Calculated properties

We ran r2SCAN+rVV10 on a C atom (bonded to 3 H and N; C-N 1.45 Å; one of 7 alike) of intact adsorbed Hf(NMe2)4 on bare monoclinic-phase ZrO$_2$ ($\bar{1}$11) substrate (areal coverage of 0.75 per square nanometer) and found that its shortest bond length C-H is 1.09 Å, its longest bond length C-H is 1.10 Å and its height above the adsorbate-free surface's top heavy atom is 4.0 Å. We ran transition-state theory on optB88-vdW//r2SCAN+rVV10 (no better than guessing on published processes) on the initial uptake of MoCl5 after the inhibitor (dimethylamino)trimethylsilane (100 Pa; a full layer wherever it stays) on clean Mo(110) vs. a-Si$_3$N$_4$ bearing 4.3 NH$_2$/nm² and 4.3 NH/nm² (precursor partial pressure 10 Pa) (remark: r2SCAN+rVV10 missed its lab check on sticking probabilities; first steps on ideal surfaces, not a film's selectivity; one patch of a glass that a learned potential made; the slab has a lower form; this approach missed its lab check on selectivity; uptake on Mo(110) may be too high; uptake on Si3N4 may be too high) and found that its log10 of the uptake rate on Mo(110) over that on Si3N4 (250 °C) is 0.0, its log10 of the uptake rate on Mo(110) over that on Si3N4 (400 °C) is 0.0 and its log10 of the uptake rate on Mo(110) over that on Si3N4 (550 °C) is 0.4. When gaseous Ir(hfac)(C2H4)2 (hfac: hexafluoroacetylacetonato) is calculated with PBE0-D3(BJ), the Ir-O distance (centre to ligand) is 2.048 Å, the Ir-C distance (centre to ligand) is 2.094 Å, the intrinsic atomic orbital charge on the central Ir is 0.75 e and the Bader charge on the central Ir is 0.78 e. We ran r²SCAN on a complex of a Ga dopant on an Al site and a H interstitial defect in α-Al$_2$O$_3$ [R$\bar{3}$c, No. 167] (q = +1) (remark: such values missed their lab check, which had only other elements) and found that its initial-state Al 2p binding-energy shift from the perfect crystal (one atom 2.0 Å from the defect's centre) is 0.68 eV, its initial-state Al 2p binding-energy shift from the perfect crystal (one atom 2.1 Å from the defect's centre) is 0.50 eV, its initial-state Al 2p binding-energy shift from the perfect crystal (one atom 2.7 Å from the defect's centre) is 0.53 eV and its initial-state Al 2p binding-energy shift from the perfect crystal (one atom 3.8 Å from the defect's centre) is 0.37 eV. When the cleavage of the Si–Ge bond by aqueous HF$_2$⁻ in the SiH(OH)$_2$-GeH$_3$ cluster model of SiGe (3 additional explicit H₂O, etchant at 1 mol L⁻¹, associative reaction path) is calculated with DLPNO-CCSD(T)/CBS//B3LYP-D4 plus ωB97M-V/SMD solvation (remark: this method missed its lab check), the Gibbs energy of the reactant complex relative to the separated reactants (25 °C) is 13.7 kJ/mol, the Gibbs energy of the first transition state relative to the separated reactants (Si-F forms, 25 °C) is 53.5 kJ/mol, the Gibbs energy of the first intermediate relative to the separated reactants (adduct, 25 °C) is 25.3 kJ/mol, the Gibbs energy of the second transition state relative to the separated reactants (Si-Ge breaks, 25 °C) is 34.6 kJ/mol, the Gibbs energy of the second intermediate relative to the separated reactants (with the bond broken and a new group on the center, 25 °C) is 10.0 kJ/mol and the Gibbs energy of the third transition state relative to the separated reactants (3 H transfers, 25 °C) is 21.9 kJ/mol. When P-doped wurtzite Al$_{0.67}$Sc$_{0.33}$N (4.17% anion substitution) (fully relaxed Al$_{32}$Sc$_{16}$P$_2$N$_{46}$ supercell, one special quasi-random structure) is calculated with GGA-PBEsol (remark: the same calculation in r2SCAN+rVV10 missed its lab check), the optical permittivity perpendicular to c is 5.64 and the optical permittivity along c is 6.11. We ran scalar-relativistic PBE0 on a single gas-phase pair of neutral P and Tc atoms (vs. E$_{cm}$, classical scattering on the repulsive part of V(r), lowest state found) (remark: not checked against measurements) and found that its momentum-transfer cross section (at 100 eV) is 3.69 Å², its momentum-transfer cross section (at 300 eV) is 2.29 Å², its momentum-transfer cross section (at 1000 eV) is 1.15 Å² and its momentum-transfer cross section (at 3000 eV) is 0.554 Å². When the reaction Ti(CH3CH(CH3)O)4* → Ti(CH3CH(CH3)O)3(CH3C(CH3)O)* + H* on Al-terminated Al3Ti(110) is calculated with optB88-vdW//rev-vdW-DF2 (remark: the same calculation in rev-vdW-DF2 missed its lab check), the activation barrier from the adsorbed reactant is 1.74 eV and the energy of the transition state relative to the gas-phase reactant is -1.73 eV.